HSE06 predicts that oxygen vacancy (V_O) close to the interface between amorphous HfO2 and amorphous Al2O3 (1.7 Å from interface 2 in a-HfO2, coordinated by 1 Al and 2 Hf) (remark: one site in one model; includes a wider rearrangement of the stack; the carrier is trapped on other atoms nearby; not converged with the cell's size; this method missed its lab check) has an effective U for charge state 0 of 0.01 eV.
r2SCAN gives the Nb_i defect in diamond cubic silicon in Fd-3m (lowest formation energy configuration for each q) a (0/-) acceptor level above the valence band of 0.64 eV, a shift per unit pressure of the (0/-1) defect level measured from the valence band edge, ET − EV of -16 meV/GPa and a ∂(E_CBM − ε(0/-1))/∂P of -1 meV/GPa. Experiment gives Si (Fd-3m) a defect level below the conduction band of 0.28 eV (single crystal, for Nb, acceptor, interstitial, DLTS).
r2SCAN predicts that an O atom (bonded to 2 In and 2 Zn; 3.92 Å from the defect) at an O vacancy holding one H (charge -1; as H on metal; the missing O was bonded to 1 In and 3 Zn; nearest metals Zn at 1.5 Å, Zn at 2.0 Å, Zn at 2.1 Å, In at 2.1 Å and In at 3.5 Å) in amorphous In-Zn-O with In:Zn = 1:3 (remark: not checked against measurements; a learned potential made the glass; it may ionize in a larger cell; metals trap two of the electrons, and in HSE06 such forms are almost never as stable as charge +1; without the cell's charged background, about 0.2 eV higher per unit of positive charge; with the core hole its sign may differ) has an initial-state oxygen 1s core-electron binding energy minus its mean value in the film without defects of 0.14 eV and a ΔEB(O 1s, initial state) with respect to the same site in the defect-free cell of -0.26 eV.
LAK with a full core hole on r²SCAN geometries predicts that an O atom (neighbours Ga at 1.92 Å (which has 5 O), Zn at 1.98 Å (5 O), Zn at 2.02 Å (4 O), In at 2.24 Å (6 O)) in amorphous-phase InGaZnO4 (lower-energy rearrangement of defect-free quenched sample 7, with a broadening of 1 eV, photon energies calibrated to the peak measured for ZnO) (remark: such values missed their lab check; a learned potential made the glass) has an O K-edge XANES onset energy at σ = 0.25 Mb of 532.08 eV, a center of mass of the O K-edge XAS spectrum between 528 and 548 eV of 538.76 eV, an O K-edge NEXAFS peak position (1st of 3) of 534.7 eV, a position of the 2nd of 3 oxygen K-edge absorption peaks of 538.5 eV and an O K-edge XANES peak position (peak 3 of 3) of 541.5 eV.
RPBE//r²SCAN+rVV10 gives the reaction MoO2Cl2 → MoO2Cl* + Cl* (dissociative adsorption) on bare Ru(0001) (1.01 nm² cell) (remark: not checked against measurements) a reactant adsorption energy (negative if bound) of -1.13 eV, a reaction energy with the separated reactants as the zero of energy, to the product of -1.39 eV and a ΔE_rxn from the separated reactants to the product, at the most favourable site found of -1.95 eV.
PBEsol on HSE06 geometries predicts that the mean line of the regular Ge atoms inside the Ge in a stack of HfO2 on Ge(001) (remark: one small model of the interface) has an RMS deviation of per-atom initial-state Ge 2p shifts from their mean of 0.07 eV.
r²SCAN-D4//ωB97X-D3(BJ) predicts that cleavage of the RuBr4–O bond in gas-phase RuOBr4 (remark: not checked against measurements) has a dissociation energy at 0 K of 3.64 eV.
RPBE//rev-vdW-DF2 gives SiH2I2 adsorbed on Ru/Si-terminated CsCl-type RuSi(110) (remark: the same calculation in rev-vdW-DF2 missed its lab check) an adsorption energy (negative values indicate binding) of -0.80 eV and a formation energy E_f with respect to gaseous HI, SiH4 and H2 of -2.02 eV.
ωB97M-V/C-PCM//B3LYP-D4 gives the aqueous cleavage of the Si-N bond of SiF-NH at a corner of the cage Si4(NH)6, whose other corners bear H (a cluster model of silicon nitride) by acid hydrolysis with H3O⁺ (3 additional explicit water molecules, 1 M etchant, associative mechanism) (remark: this method missed its lab check; the change with temperature is unreliable; ωB97M-V's Si-N barriers are far below those from measured etch rates) a log₁₀(k_TST/s⁻¹) per bond (80 °C, [etchant] = 1 M) of 9.8 and a log₁₀(k_TST/s⁻¹) per bond (160 °C, [etchant] = 1 M) of 8.6.
r²SCAN with HSE06 band edges gives the Cr_In defect in w-indium nitride (remark: an unsure finite-size correction; a charge may not be stable; this method missed its lab check on levels) a ZPL (h⁺ capture at q = +2) of 0.43 eV, a relaxation energy for hole capture in charge state +2 of 0.36 eV, an average vibrational quantum for hole capture by a center of charge +2 of 76 meV, a lower limit on the Huang–Rhys factor for hole capture by a center of charge +2 of 4.7 and a classical activation energy for non-radiative capture of a hole by the defect with charge +2 of 0.00 eV.
scalar-relativistic r²SCAN predicts that an isolated neutral B–Ge atom pair (lowest-energy spin-unrestricted solution found) has a ⟨S²⟩(R = 0.8 Å) of 0.76, a ⟨S²⟩(R = 0.9 Å) of 0.76, a ⟨S²⟩(R = 1 Å) of 0.76, a ⟨S²⟩(R = 1.1 Å) of 0.76, a ⟨S²⟩(R = 1.2 Å) of 0.76 and a ⟨S²⟩(R = 1.3 Å) of 0.85.
r²SCAN+rVV10//rev-vdW-DF2 gives the decomposition of chemisorbed or physisorbed CH2N to surface-bound CH2 and N on Ni/Si-terminated NiSi(111) (remark: the same calculation in rev-vdW-DF2 missed its lab check) a transition-state energy relative to the adsorbed reactant of 1.64 eV.